Compound & Symmetry & Case & Theory & Remark & Result \\
\hline
V8Ta & I4/mmm, no. 139 & - & PBEsol & - & average DOS within approximately ±0.2 eV of the Fermi level 1.598 states/eV per atom \\
CrB & Cmcm & +1.5% shear strain between [001] and [100] & MGGAC & - & average DOS within approximately ±0.2 eV of the Fermi level 0.607 states/eV per atom; average Fermi velocity 3.564 10⁵ m/s \\
Zr7Te & Fm-3m & - & MS2 & - & average DOS within approximately ±0.2 eV of the Fermi level 1.135 states/eV per atom \\
Ca2FeTaO6 & P4/mmm, no. 123 & - & PBEsol & - & average DOS within approximately ±0.2 eV of the Fermi level 0.287 states/eV per atom; spin polarization P close to the Fermi level -53.97 %; maximum local spin moment 2.283 μ_B \\
Au3Mg & I4/mmm, no. 139 & ε_[001] = -1%, uniaxial & PBEsol & - & average DOS within approximately ±0.2 eV of the Fermi level 0.295 states/eV per atom; average Fermi velocity 11.52 10⁵ m/s; strain-induced change in total energy 0.343 meV per atom; longitudinal stress in uniaxial tension (+) or compression (−) -0.564 GPa \\
PrAg2In & Fm-3m, no. 225 & - & r²SCAN & not the ground state; doubtful: the run may have ended in a false, metastable or unconverged electronic or spin state & average DOS within approximately ±0.2 eV of the Fermi level 2.726 states/eV per atom; average Fermi velocity 1.014 10⁵ m/s; spin polarization P close to the Fermi level 83.99 %; maximum local spin moment 1.997 μ_B \\
Y4SSe5 & C2/m, no. 12 & at the lattice parameters of Sc4SSe5 & EV93 & - & average DOS within approximately ±0.2 eV of the Fermi level 0.118 states/eV per atom \\
Pd3Mn7 & C2/m, no. 12 & at the lattice parameters of Pd3Ni7 & PBEsol & doubtful & average DOS within approximately ±0.2 eV of the Fermi level 0.901 states/eV per atom; spin polarization P close to the Fermi level 8.44 %; maximum local spin moment 2.308 μ_B \\
NbPt7 & Fm-3m, no. 225 & - & HSE06 & - & average DOS within approximately ±0.2 eV of the Fermi level 0.724 states/eV per atom \\
SrAuSn2Ge & I4mm & - & PBEsol & - & average DOS within approximately ±0.2 eV of the Fermi level 0.273 states/eV per atom \\
WPdNi2Ge2 & P4mm & - & optB88-vdW & - & average DOS within approximately ±0.2 eV of the Fermi level 0.764 states/eV per atom \\
Sr2IrRhZn4 & Amm2, no. 38 & at the lattice parameters of Ca2IrRhZn4 & r²SCAN & - & average DOS within approximately ±0.2 eV of the Fermi level 0.463 states/eV per atom \\